Task: estimate the r2SCAN meta-GGA result for amorphous Fe81P19 (remark: a learned potential made the glass).
Answer: Young's modulus 127.157 GPa

Q: What does r2SCAN meta-GGA give for amorphous W52Nb48 (remark: a learned potential made the glass)?
A: The Young's modulus is 131.442 GPa.

Q: What does r2SCAN meta-GGA give for Fe-B-Ta metallic glass (16 at.% B and 16 at.% Ta, balance Fe) (remark: a learned potential made the glass; the density missed its lab check)?
A: The Young's modulus is 148.405 GPa, the mean coordination by solid-angle shells is 12.230 and the mean bond length by solid-angle shells is 2.56 Å.

Task: estimate the r2SCAN meta-GGA result for Fe7 Mn2 [P-3m1, trigonal].
Answer: Young's modulus 150 GPa and universal anisotropy index 4.2

Q: What does r2SCAN meta-GGA give for Co-B metallic glass (13 at.% B, balance Co) (remark: a learned potential made the glass)?
A: The Young's modulus is 141.812 GPa.

Q: What does r2SCAN meta-GGA give for Zr-W-Cu-Si metallic glass (24 at.% W, 23 at.% Cu and 19 at.% Si, balance Zr) (remark: a learned potential made the glass; the density missed its lab check)?
A: The Young's modulus is 119.399 GPa, the mean coordination by solid-angle shells is 12.037 and the mean bond length by solid-angle shells is 2.881 Å.

Q: What does r2SCAN meta-GGA give for Fe-B-Si metallic glass (21 at.% B and 8 at.% Si, balance Fe) (remark: a learned potential made the glass)?
A: The Young's modulus is 165.370 GPa.

Q: What does r2SCAN meta-GGA give for Fe7 Hf2 [C2/m, monoclinic]?
A: The Young's modulus is 186 GPa and the universal anisotropy index is 0.60.

Task: estimate the r2SCAN meta-GGA result for amorphous Ni67W17Zr16 (remark: a learned potential made the glass; the density missed its lab check).
Answer: Young's modulus 124.678 GPa, mean coordination by solid-angle shells 12.033 and mean bond length by solid-angle shells 2.679 Å

Task: estimate the r2SCAN meta-GGA result for Co-B metallic glass (32 at.% B, balance Co) (remark: a learned potential made the glass).
Answer: Young's modulus 182.437 GPa

Q: What does r2SCAN meta-GGA give for Fe-B-Al metallic glass (25 at.% B and 20 at.% Al, balance Fe) (remark: a learned potential made the glass)?
A: The Young's modulus is 161.848 GPa.

Task: estimate the r2SCAN meta-GGA result for Fe-P metallic glass (16 at.% P, balance Fe) (remark: a learned potential made the glass).
Answer: Young's modulus 135.495 GPa

Task: estimate the r2SCAN meta-GGA result for amorphous Ni66Hf28Si6 (remark: a learned potential made the glass; the density missed its lab check).
Answer: Young's modulus 114.997 GPa, mean coordination by solid-angle shells 11.880 and mean bond length by solid-angle shells 2.645 Å

Q: What does r2SCAN meta-GGA give for amorphous Co35Fe27B24Si14 (remark: a learned potential made the glass)?
A: The Young's modulus is 182.940 GPa.

Task: estimate the r2SCAN meta-GGA result for Fe-B-Co-Si metallic glass (16 at.% B, 11 at.% Co and 10 at.% Si, balance Fe) (remark: a learned potential made the glass).
Answer: Young's modulus 158.191 GPa

Task: estimate the r2SCAN meta-GGA result for amorphous Fe75B25 (remark: a learned potential made the glass).
Answer: Young's modulus 171.216 GPa

Task: estimate the r2SCAN meta-GGA result for Zr-B-Nb metallic glass (22 at.% B and 11 at.% Nb, balance Zr) (remark: a learned potential made the glass; the density missed its lab check).
Answer: Young's modulus 84.712 GPa, mean coordination by solid-angle shells 11.700 and mean bond length by solid-angle shells 3.007 Å

Task: estimate the r2SCAN meta-GGA result for a-Zr-N (35 at.% N, balance Zr) (remark: a learned potential made the glass).
Answer: Young's modulus 134.139 GPa

Q: What does r2SCAN meta-GGA give for Fe-B-W metallic glass (24 at.% B and 6 at.% W, balance Fe) (remark: a learned potential made the glass; the density missed its lab check)?
A: The Young's modulus is 187.498 GPa, the mean coordination by solid-angle shells is 12.090 and the mean bond length by solid-angle shells is 2.467 Å.

Task: estimate the r2SCAN meta-GGA result for a-Fe-P-Si (23 at.% P and 19 at.% Si, balance Fe) (remark: a learned potential made the glass).
Answer: Young's modulus 157.793 GPa

Task: estimate the r2SCAN meta-GGA result for Fe-B-C metallic glass (31 at.% B and 7 at.% C, balance Fe) (remark: a learned potential made the glass).
Answer: Young's modulus 188.083 GPa

Q: What does r2SCAN meta-GGA give for Ti-B-W metallic glass (30 at.% B and 6 at.% W, balance Ti) (remark: a learned potential made the glass; the density missed its lab check)?
A: The Young's modulus is 157.763 GPa, the mean coordination by solid-angle shells is 11.657 and the mean bond length by solid-angle shells is 2.665 Å.

Q: What does r2SCAN meta-GGA give for Fe-B-Ta metallic glass (24 at.% B and 12 at.% Ta, balance Fe) (remark: a learned potential made the glass; the density missed its lab check)?
A: The Young's modulus is 150.131 GPa, the mean coordination by solid-angle shells is 11.940 and the mean bond length by solid-angle shells is 2.492 Å.